Simulation summary

Mg3BeSTe3 [R3m]
functional: HSE
calculated minimum vertical band gap: 2.681 eV
hole effective mass (harmonic mean over directions): 0.547 m_0
G_H: 19.46 GPa
isotropic Young's modulus in the Voigt–Reuss–Hill (VRH) scheme: 51.25 GPa
elastic constant C11: 77.21 GPa
elastic constant C12: 37.20 GPa